Calculated properties

Calculations on monoclinic Ag2SnSb (silver tin antimonide) (space group P21/m, monoclinic) with r2SCAN meta-GGA yield an electronic DOS in a window of about ±0.4 eV centered on the Fermi energy of 0.348 states/eV per atom.

Calculations on Zr3Ti3GaBiSb (space group P-6) with TM yield an electronic DOS in a window of about ±0.4 eV centered on the Fermi energy of 0.573 states/eV per atom.